Calculated properties

r2SCAN (VASP, relaxed) gives cesium moving from the NH-substituted O site past Si⁴⁺ to O in non-crystalline SiO2 (model A, Si–O–Si angles of 154° and 141° around site 116) a formation energy referenced to the atom in crystalline Si of -5.32 eV and a migration energy barrier of 2.89 eV.

r2SCAN (VASP, relaxed) predicts that Ge diffusion along Si³⁺-O-Ge (Ge replacing Si⁴⁺) at the Si(110)/SiO2 interface (model A, across 1, Si-O-Si angle 125°) under -0.1% strain has a formation energy referenced to the atom in crystalline Si of 3.95 eV and an energy after the jump minus energy before of -1.39 eV.

MP2 (PySCF) predicts that H3Si-OSiF3 (g) has a Si–O bond dissociation energy of 6.138 eV, an energy change on reaction with one fluorine atom of -0.505 eV and a reaction energy with a CF radical of -1.224 eV.

PET-MAD (a learned potential, grain ang: 16, relaxed ang: 12) gives a (21-30) grain boundary in Ru with O in hole 1 and O in hole 2 an E_seg per defect of -1.63 eV, an interfacial energy of the grain boundary of -0.213 J/m^2 and an excess volume of 0.508 Å.